Simulation summary

monoclinic Ge₄IrPt₃ (Pm), neutral Ir-site vacancy (V_Ir), supercell size: 32 atoms, reference: pure elements by MACE-MPA-0 (machine-learned potential) => formation energy 0.87 eV